Calculated properties

[PBEsol] AlB2N2P in I-4m2, +2.4% biaxial strain in the (001) plane: strain along the (001) plane normal = -1.673 %
[PBEsol] PbTiO3 in P4mm, +0.75% biaxial strain in the (001) plane: strain along the (001) plane normal = -1.886 %
[PBEsol] AlBN2 in P-4m2, +1.5% biaxial strain in the (001) plane: strain along the (001) plane normal = -1.028 %
[PBEsol] NiSi3P4 in I-42m, -1% biaxial strain in the (001) plane: strain along the (001) plane normal = 0.967 %
[PBEsol] CuAu-type InGaP2, -1% biaxial strain in the (001) plane: strain along the (001) plane normal = 0.992 %